Within Boltzmann transport at a constant relaxation time (r²SCAN's bands fitted to HSE06's, with spin-orbit coupling), Li2BaSiTe4 [I-42m] (temperature: 300, bands: hse06, doping: 19) is found to have a thermopower at n = 10¹⁹ cm⁻³ and T = 300 K within the constant scattering time approximation of -169 uV/K, a conductivity effective mass m*_c for 10¹⁹ cm⁻³ n-type doping at 300 K of 0.35 m_0, a N_v*K* for 10¹⁹ electrons/cm³ at T = 300 K of 1.0, a power factor S²σ at optimal electron doping at 300 K for a relaxation time of 10 fs of 2.4 μW/(cm K²), a doping-optimised n-type power factor along the most favourable axis at 300 K for a 10 fs scattering time of 2.8 μW/(cm K²) and an n-type power factor anisotropy at 300 K (best-axis peak over worst-axis value at the same doping) of 1.2.